crystal, symmetry, case, functional, remark, result
amorphous SiO2 slab bearing 4.1 OH per square nanometer of surface, -, "band of the wag of CH2 bonded to C and N (mixed with the umbrella of CH3 bonded to C; twist of CH2 bonded to C and N; one mode per cell) at the reacting site after the step O-H* + (O)2Hf(NEtMe)2* → (O)3Hf(NEtMe)* + HNEtMe (earlier: Hf(NEtMe)4 binds at O-H and loses NEtMe as HNEtMe, then the grafted group loses NEtMe as HNEtMe to another O-H), cell area 1.5 nm²", r2SCAN+rVV10, "such values missed their lab check in r2SCAN+rVV10; one small patch, and a learned potential made the glass; the product may have lower forms", harmonic frequency 1377 cm-1
clean Mo(110) surface, -, "band of the bend of SiH bonded to three Mo (the lower in wavenumber of 2 such; 2 modes per cell) at the reacting site after the step Si2H6 → SiH3* + SiH3*, cell area 1.1 nm²", r2SCAN+rVV10, such values missed their lab check in r2SCAN+rVV10; the product may have lower forms, intensity-weighted ⟨ν̃_harm⟩ 540 cm-1; ω_harm (D in place of H) 401 cm-1
clean Ru(0001) surface, -, "band of the umbrella of CH3 bonded to C (2 modes per cell) at the reacting site after the step ZnEt* → Zn* + Et* (earlier: ZnEt2 dissociates at its bond to Et), cell area 1.0 nm²", PBEsol, such values missed their lab check in r2SCAN+rVV10; the product may have lower forms, intensity-weighted ⟨ν̃_harm⟩ 1313 cm-1
β-Si3N4(0001) with 6.0 NH2 and 6.0 NH per nm², -, "band of the rock of NH2 bonded to Si (3 modes per cell) at the reacting site before the step N-H* + SiPh(OMe)3 → N-SiPh(OMe)2* + MeOH, 1.5 nm² cell", rev-vdW-DF2, such values missed their lab check in r2SCAN+rVV10, intensity-weighted ⟨ν̃_harm⟩ 862 cm-1
CuAu-I ordered In0.5Ga0.5As, -, "hydrogen at an interstitial site paired with an indium vacancy, In and Ga in alternate (001) planes (the real alloy is mostly random), charge -1, Cs symmetry, local vibrational mode: the 3rd highest of 3, a bend or wag of H across its bond to As", HSE06 at r2SCAN's lattice, -, "harmonic vibrational frequency (64-site supercell, single k-point) 519 cm-1"
hydroxylated alpha-Al2O3 (0001) carrying 15.3 × 10¹⁴ bridging OH/cm², -, "band of the Al-O stretch of OH bonded to two Al and Hf (the higher in wavenumber of 2 such; one mode per cell) at the reacting site after the step O-H* + O-HfCl3* → (O)2HfCl2* + HCl (earlier: HfCl4 binds at O-H and loses Cl as HCl), cell area 1.4 nm²", rev-vdW-DF2, "such values missed their lab check in r2SCAN+rVV10; the product may have lower forms; less sure, as it couples to atoms that were held", harmonic frequency 678 cm-1
Si(111) with 100% of its topmost atoms present as Si–H (one H each), -, "band of the N-C stretch of CH2 bonded to C and N (mixed with the N-C stretch of CH3 bonded to N; 3 modes per cell) at the reacting site after the step Si-H* + Hf(NEtMe)4 → Si-Hf(NEtMe)3* + HNEtMe, cell area 1.2 nm²", PBEsol, the product may have lower forms, intensity-weighted ⟨ν̃_harm⟩ 1166 cm-1
amorphous InGaZnO4 slab bearing 6.9 OH per square nanometer of surface, -, "band of the Zn-O stretch of O bonded to Ga and Zn (mixed with the Ga-O stretch of O bonded to Ga and Zn; one mode per cell) at the reacting site after the step O-H* + O-ZnEt* → (O)2Zn* + C2H6 (earlier: ZnEt2 binds at O-H and loses Et as C2H6), cell area 1.2 nm²", rev-vdW-DF2, "such values missed their lab check in r2SCAN+rVV10; one small patch, and a learned potential made the glass; the product may have lower forms", harmonic frequency 622 cm-1
"Ir(111) + 1/4 ML O (fcc hollows, 2×2)", -, "band of the symmetric Ir-O stretch of OH bonded to two Ir (one mode per cell) at the reacting site after the step Ru(EtCp)2 → C14H17Ru* + H* (Ru(EtCp)2 dissociates at a C-H bond of an ethyl's CH3), cell area 1.0 nm²", r2SCAN+rVV10, such values missed their lab check in r2SCAN+rVV10; the product may have lower forms, harmonic frequency 423 cm-1; ω_harm (D in place of H) 416 cm-1
(10-10) surface of AlN with one NH2 group bonded to each outermost aluminum and one hydrogen atom to each outermost nitrogen, -, "band of the rock of NH2 bonded to Al (6 modes per cell) at the reacting site before the step N-H* + HfCl4 → N-HfCl3* + HCl, cell area 0.9 nm²", HSE06-D3(BJ), -, intensity-weighted ⟨ν̃_harm⟩ 742 cm-1
tungstenite (tungsten disulphide), "P63/mmc, No. 194", "hydrogen at an interstitial site paired with a molybdenum-on-tungsten substitution, 2H polytype, at the measured lattice, charge +1, Cs symmetry, local vibrational mode: the 3rd highest of 5", PBEsol, -, harmonic vibrational frequency 628 cm-1
2H-molybdenum(IV) sulfide, "P63/mmc, No. 194", "oxygen-on-sulfur substitution paired with an oxygen-on-sulfur substitution, 2H polytype, at the measured lattice, charge 0, D3h symmetry, local vibrational mode: the 4th highest of 4, mostly of atoms other than the defect's O and O, in a phonon gap", r2SCAN, "its lab check passed, but had no case like this", harmonic vibrational frequency 277 cm-1
3C-SiC, F-43m, "interstitial Si, 3C polytype, charge 0, C2v symmetry, local vibrational mode: the highest of 4, mainly a stretch of C-Si", RPBE at r2SCAN's lattice, may lie within the host's longitudinal optical band, harmonic vibrational frequency 1006 cm-1
gallium(III) nitride, -, "nitrogen interstitial paired with a phosphorus-on-nitrogen substitution, charge -1, C1 symmetry, local vibrational mode: the 3rd highest of 3 found about its light atoms, shared by the defect's P and N, in a phonon gap", RPBE at r2SCAN's lattice, "its lab check passed, but had no case like this", harmonic vibrational frequency 376 cm-1
aminated m-HfO2(001) carrying 3.8 μ2-NH2 and 3.8 μ2-OH per nm², -, "band of the antisymmetric Hf-O stretch of OH bonded to two Hf (4 modes per cell), cell area 1.1 nm²", PBEsol, "such values missed their lab check in r2SCAN+rVV10; less sure, as it couples to atoms that were held", intensity-weighted ⟨ν̃_harm⟩ 506 cm-1
clean (0001) facet of hexagonal La2O3, -, "band of the C-H stretch of CH3 bonded to N (the 2nd highest in wavenumber of 3 such; one mode per cell) at the reacting site after the step SiMe3(NMe2) → SiMe3* + NMe2*, cell area 1.2 nm²", PBEsol, such values missed their lab check in r2SCAN+rVV10; the product may have lower forms, harmonic frequency 2810 cm-1